Calculated properties

Compound  Theory  Remark  ΔH(298 K) of reaction [kJ mol⁻¹]
gas-phase reaction Ga(NEt2)3 + HF → GaF(NEt2)2 + HNEt2  CCSD(T)//PBE0-D3(BJ)  not checked against measurements  -57.4